First-principles data

formula  symmetry  theory  volume [Å³/atom]
TlCsF₃  C2/m, no. 12  r2SCAN+rVV10  21.2